HISS+SOC run on Sr2AuSb (strontium gold antimonide) (Fm-3m, cubic), (110) facet, 5.5 Å film finished: theoretical VBM–CBM gap = 0.77 eV
r2SCAN meta-GGA run on CdZn2S2Se (Cm, monoclinic), Ag_Cd center (next to 4 S), 1 in 6 (remark: doubtful) finished: total spin magnetic moment of the cell = 0.182 μB, maximum atom-resolved spin moment = 0.027 μB
r2SCAN meta-GGA run on Li2Sb (lithium antimonide) (P-62c, hexagonal), Ga_Sb center (11-fold site), 1 in 12 (remark: doubtful: the moment doesn't fit the electron count, so bands are partly filled on this k-mesh) finished: total spin magnetic moment of the cell = 1.611 μB, maximum atom-resolved spin moment = 0.407 μB
SCAN+rVV10 run on In6PSb5 (Cm), neutral P-on-Sb antisite (site 2 of 5), 36-atom cell, from the pure elements (remark: doubtful: it includes the strain energy of another functional's geometry) finished: formation enthalpy = 0.07 eV
r2SCAN meta-GGA run on TaTi2O6 (P42/mnm), F substituting for O (site 1 of 2), 1 in 24 finished: average DOS within approximately ±0.4 eV of the Fermi level = 0.288 states/eV per atom, spin polarization near the Fermi level = 77.99 %, total spin magnetic moment of the cell = 5 μB, maximum atom-resolved spin moment = 0.602 μB
BEEF-vdW run on β-divanadium pentoxide (P2_1/m, monoclinic), Gd_V center (9-fold site), 1 in 8 finished: total spin magnetic moment of the cell = 7 μB, maximum atom-resolved spin moment = 6.757 μB
r2SCAN meta-GGA run on BaIrNiAs2 (barium iridium nickel arsenide) (I-4m2, tetragonal) finished: average DOS within approximately ±0.2 eV of the Fermi level = 0.864 states/eV per atom
r²SCAN+rVV10+SOC run on Hf3Zr2C3N2 (Cm), P substituting for C (site 3 of 3), 1 in 9 finished: average DOS within approximately ±0.4 eV of the Fermi level = 0.228 states/eV per atom
HSE06 hybrid DFT run on intermetallic LaCo2Ga5 (100) surface (Immm, orthorhombic), 9.9 Å film finished: average DOS within approximately ±0.2 eV of the Fermi level = 0.456 states/eV per atom
r2SCAN meta-GGA run on barium hexafluoronickelate(IV) (BaNiF6), (11-20) slab, about 11 Å thick, with Br for the outermost F finished: total magnetic moment per atom = 0.21 μ_B/atom
HSE06 hybrid DFT run on hexagonal LaBr3 (P63/m), (0001) surface, 20.0 Å film finished: VBM depth below vacuum = 7.28 eV
HSE06 hybrid DFT run on Be3Zn4Te7 (R3m) (remark: doubtful: it includes the strain energy of another functional's geometry) finished: heat of formation = -0.53 eV atom⁻¹
PET-OMAD-S (machine-learned potential) run on Sc4Ru2PdGa (R-3m) finished: heat of formation = -0.68 eV atom⁻¹
GGA-PBEsol run on SnS2 (I-42d) finished: heat of formation = -0.32 eV atom⁻¹ [measured: SnS2 (P-3m1): formation enthalpy -153.6 kJ/mol, or -0.5307 eV/atom (298 K)]
optB86b-vdW run on SrCuBiS3 (strontium copper bismuth sulfide) (P2_1/m, monoclinic), (010) facet, 7.9 Å film finished: CBM depth below vacuum = 3.33 eV
r²SCAN+D3(BJ)-ATM run on stannite Cu2ZnSiTe4 (I-42m, tetragonal), vanadium replacing Zn, 1 in 5 finished: total spin magnetic moment of the cell = 3 μB, maximum atom-resolved spin moment = 2.687 μB
DFT-LDA run on CaFeIrP2 (calcium iron iridium phosphide) (I-4m2, tetragonal), Sb_P center, 1 in 10 finished: average DOS within approximately ±0.4 eV of the Fermi level = 0.472 states/eV per atom
GGA-PBEsol run on intermetallic Mn2CoSn (F-43m, cubic), Mo_Mn center (next to 4 Co and 4 Mn), 1 in 16 (remark: doubtful: the cells may be in different spin or electronic states, so their differences needn't come from the stated change) finished: length of lattice vector a = 5.939 Å, average bond length at the dopant site (8 nearest neighbors) = 2.592 Å, lattice volume change on a per-atom basis = 1.114 %
MS-B86bl run on Pd3Te (palladium telluride), (110) slab, about 14 Å thick, with Pt for the outermost Pd (remark: doubtful: the cells may differ in a second way, such as a distortion that only some of them made, so their differences needn't come from the stated change) finished: workfunction = 4.41 eV
HSE06 hybrid DFT run on Bi3SbGa2Te9 (Cm, monoclinic) finished: theoretical lowest direct bandgap = 0.830 eV
TM run on K2PtCl6-type rubidium hexachlorohafnate (111) surface, 11.7 Å film finished: VBM depth below vacuum = 6.99 eV
HSE06 hybrid DFT run on SrAg2SeTe (P3m1), (11-20) surface, 9.0 Å film finished: VBM depth below vacuum = 4.86 eV
r²SCAN+D4 run on InAlPAs (Cm), neutral In-on-Al antisite (next to 1 As and 3 P), 36-atom cell, from the pure elements (remark: doubtful: it includes the strain energy of another functional's geometry) finished: formation enthalpy = 0.54 eV
DFT-LDA run on Mg2Cd2S3Te (R3m, rhombohedral), V_Cd^0 center (site 1 of 2), 32-atom cell (remark: doubtful) finished: total spin magnetic moment of the cell = 0.000 μB